HBr dissociation (HBr* → Br* + H*) on Al3Ta(110), Al terminated, at a Br precoverage of 7.2 per nm², slab area 1.4 × 10⁻¹⁴ cm² per cell by rev-vdW-DF2 (remark: the layer has a lower arrangement that the search missed; the surface itself rearranges; may include a further rebuilding of the surface; the saddle is mainly another motion than the bond's breaking) -> breaking Br-H bond distance at the TS 1.50 angstrom, magnitude of the imaginary vibrational wavenumber at the saddle point, slab kept rigid 166 1/cm, net atomic Bader charges summed over the adsorbate in the transition state -0.12 e, ZPVE correction to the forward barrier height -0.03 eV